First-principles data

According to DFT-PBE, a (001)-oriented surface of rocksalt TiN (6.3 Å slab) has an average DOS within approximately ±0.2 eV of the Fermi level of 0.382 states/eV per atom.
According to MS2, a (10-10) film of SnCu (about 7 Å thick, with Bi for the outermost Sn) has an electron work function of 4.51 eV.
At the HSE06@PBE level, a (010)-oriented surface of AlB3N2P2 (Cm, monoclinic) (7.6 Å slab) shows an electron affinity χ of 3.65 eV.
According to DFT-PBE, P incorporated on the Te sublattice (P_Te) (site 4 of 5) in Zn2Pb4SeTe5 (Pm, monoclinic) (doped with 20% phosphorus) (remark: doubtful) has a total spin magnetic moment of the cell of 0.200 Bohr magnetons and a highest spin moment of any atom of 0.068 Bohr magnetons.
At the PBE+D3(BJ) level, an ultrathin sheet of ZnSnSe2 (R3m, rhombohedral) (thickness 1 layer) shows a formation energy from the elements of -0.32 eV per atom.
According to DFT-PBE, the (111) surface of Fe3Ge (Pm-3m) (8.3 Å film) has an electron work function of 4.55 eV.
At the DFT (r2SCAN) level, Zr3La4O12 (R-3, rhombohedral) shows a unit cell dimension a of 5.837 Å, a c lattice constant of 26.68 Å, a calculated density of 6.463 g cm⁻³, a nearest-neighbor distance averaged over all atoms of 2.149 Å and an average distance d_avg from Zr to the 6 nearest atoms of 2.109 Å.
At the DFT-PBE level, a slab cut parallel to the (0001) plane of Ag (approx. thickness 7 Å, Au instead of the outermost Ag) shows a nearest-neighbor distance averaged over all atoms of 2.917 Å, a thickness d from the bottommost to the topmost atom of 4.796 Å and a distance from a substituent to the closest unsubstituted atom of the slab of 2.930 Å.
At the DFT-PBE level, Sb incorporated on the Si sublattice (Sb_Si) in α-quartz SiO2 (P3_221, trigonal) (1 out of 9) (remark: doubtful) shows a substitutional energy of 6.04 eV.
At the hybrid DFT (HSE06) level, ordered AlP0.25As0.75 (Pmm2, orthorhombic) (biaxially strained by -2.4% in the (001) plane) shows a calculated largest spacing between adjacent energy levels near the Fermi level of 1.737 eV and a calculated HOMO-LUMO gap of 1.737 eV.
At the HSE06@PBE level, the neutral Y vacancy (V_Y) in M'-TaYO4 (P2/c, monoclinic) (calculated in a cell of 24 atoms) (remark: doubtful) shows a total spin magnetic moment of the cell of 3 Bohr magnetons.
At the PBE+D3(BJ) level, Sb2SeSTe (P2/m, monoclinic) shows a calculated density of 5.909 g cm⁻³, a nearest-neighbor distance averaged over all atoms of 2.797 Å, a unit cell dimension a of 7.028 Å, a lattice parameter b of 4.063 Å, a c lattice constant of 9.760 Å and a conventional unit-cell parameter β of 103.5 °.